Computed values

formula & space group & case & method & remark & result \\
\hline
Co$_3$Pd$_5$Ni$_2$ & P3m1 & Ag$_\text{Ni}$ (site 1 of 2), dopant: Ag, 16.7% & LDA & - & electronic density of states near the Fermi level (within about 0.4 eV) 1.264 states/eV per atom; spin polarization P close to the Fermi level -55.13 %; net μ$_{spin}$ per cell 23.78 μ_B; largest atomic spin magnetic moment 1.935 μ_B \\
TiNb$_5$Al$_2$C$_4$ & P3m1 & Sn$_\text{Nb}$ (site 2 of 5), on 1 of 20 sublattice sites & r²SCAN & - & substitution energy 4.19 eV \\
BeHg4Te5 & Cm & (010) surface, 8.9 Å film & HSE06 & - & γ$_{surf}$ 0.12 J/m^2 \\
Y2ScCu3 & P4/mmm & (101) surface, 12.7 Å film & r²SCAN & - & γ$_{surf}$ 1.53 J/m^2 \\
HgCd2SSe2 & P1 & - & SG4 & - & mean atomic volume 27.3 Å³ per atom \\
TaWMo$_2$N$_4$ & C2 & - & r²SCAN & - & a 5.732 Å; lattice constant b 9.955 Å; cell parameter along the c axis 2.886 Å \\
Ca$_2$AsH & P4/nmm & (100) facet, 8.7 Å slab & r²SCAN & - & ionization potential 3.05 eV \\
In$_3$Al$_2$P$_3$As$_2$ & Imm2 & (100) facet, 8.2 Å slab & r²SCAN & - & calculated E$_g$ (direct) 1.574 eV \\
RbMgRhCl$_6$ & P312 & (11$\bar{2}$0) facet, 6.2 Å slab & PBEsol & - & ionization potential 6.75 eV \\
Ba$_2$IrCu & R3m & Ag$_\text{Cu}$, on 1 of 7 sublattice sites & HSE06 & - & substitution energy 0.24 eV \\
C11b Cr2Al & I4/mmm & Ti substituting for Cr, 1 in 18 & r²SCAN & - & electronic density of states near the Fermi level (within about 0.4 eV) 0.718 states/eV per atom \\
LaPdAgSn$_2$ & P4/nmm & (100) facet, 6.8 Å slab & PBEsol & - & electronic density of states near the Fermi level (within about 0.2 eV) 0.853 states/eV per atom \\
Ca$_8$Bi$_3$AsO$_2$ & Amm2 & - & SCAN & doubtful: it includes the strain energy of another functional's geometry & energy relative to the composition-weighted average of Ca$_4$Bi$_2$O and Ca$_4$As$_2$O in their I4/mmm forms 6.112 meV per atom \\
LaRh2CoGa4 & R-3m & - & HSE06 & - & electronic density of states near the Fermi level (within about 0.2 eV) 0.286 states/eV per atom \\
AlHfNbO6 & P42nm & (100) surface, 9.3 Å film & HISS+SOC & - & calculated energy gap 5.06 eV \\
FePd$_3$ & I4/mmm & (100) facet, 3.8 Å slab & r2SCAN+SOC & - & electronic density of states near the Fermi level (within about 0.2 eV) 0.736 states/eV per atom; largest atomic spin magnetic moment 3.539 μ_B; maximum magnitude of the site-projected orbital moment 0.059 μ_B \\
Ga$_4$Al$_2$P$_3$Sb$_3$ & Pm & Zn$_\text{Ga}$ (next to 1 P and 3 Sb), on 1 of 8 sublattice sites & r2SCAN+D4+SOC & - & substitution energy 0.37 eV \\
BaMn$_2$PAs & I4mm & Te$_\text{As}$, on 1 of 5 sublattice sites & HSE06 & - & net μ$_{spin}$ per cell 48.47 μ_B; largest atomic spin magnetic moment 4.388 μ_B \\
CdSn$_2$Te$_3$ & I4/mmm & - & WC & - & electronic density of states near the Fermi level (within about 0.2 eV) 0.187 states/eV per atom \\
MnCoGa2 & I4/mmm & neutral Co vacancy, 32-atom cell & r²SCAN & doubtful: it relaxed to a cell whose proportions differ from the given one's by over 8% & electronic density of states near the Fermi level (within about 0.4 eV) 0.416 states/eV per atom; spin polarization P close to the Fermi level 7.49 %; net μ$_{spin}$ per cell 0.717 μ_B; largest atomic spin magnetic moment 3.625 μ_B \\
RhNiP & P-62m & (10-10) surface, 20.4 Å film & PBEsol & - & calculated energy gap 0.00 eV \\
Pt$_3$Au$_2$ & R$\bar{3}$m & - & r²SCAN & - & calculated energy gap 0.00 eV \\
Sc$_5$Ge$_3$ & P6$_3$/mcm & vanadium replacing Ge, on 1 of 12 sublattice sites & r²SCAN & - & a 7.968 Å; cell parameter along the c axis 5.876 Å; avg. dopant–NN distance (11 neighbors) 2.975 Å; ΔV$_{atom}$/V$_{atom}$ 0.754 % \\
BaSr$_2$CaO$_4$ & P4/mmm & - & HSE06 & - & calculated energy gap 3.85 eV \\
B6P5Sb & Cm & neutral Sb-on-P antisite (site 4 of 5), 48-atom cell, from the pure elements & HSE06 & doubtful: it includes the strain energy of another functional's geometry & formation energy E$_f$ 2.19 eV \\
LaAg$_2$Al$_2$ & I4/mmm & Pb$_\text{Ag}$, on 1 of 10 sublattice sites & r²SCAN & - & a 4.514 Å; cell parameter along the c axis 10.72 Å; avg. dopant–NN distance (4 neighbors) 2.805 Å; ΔV$_{atom}$/V$_{atom}$ 1.516 % \\
bismoclite (bismuth chloride oxide) & - & - & rev-vdW-DF2 & - & conduction-band effective mass 0.38 m0 \\
SrCaRu2Ge2 & P4mm & neutral Ca vacancy, 24-atom cell & r²SCAN & - & average outward displacement of the defect's nearest neighbors -0.013 Å; greatest distance moved by any host atom 0.124 Å \\
Sr$_2$Sn$_2$Se$_3$S & Cm & - & r2SCAN-L & - & direction-averaged hole mass m$_h$ (harmonic mean) 0.143 m0 \\
wurtzite-stannite MgCu$_2$SiS$_4$ & - & Sb$_\text{Si}$, on 1 of 4 sublattice sites & PBEsol+D3(BJ) & doubtful: it includes the strain energy of another functional's geometry & substitution energy 2.74 eV \\
Y$_2$Pt$_3$ZnCd$_2$ & Cm & - & HSE06 & - & calculated energy gap 0.00 eV \\
K3NaFe2O8 & P-3m1 & Os substituting for Fe, 1 in 4 & r2SCAN+rVV10 & - & net μ$_{spin}$ per cell 8 μ_B; largest atomic spin magnetic moment 1.401 μ_B \\